Computed values

Task: estimate the r2SCAN+D3(BJ) result for ordered AlTe0.75S0.25 [Cm, monoclinic].
Answer: ΔE_f -0.5 eV atom⁻¹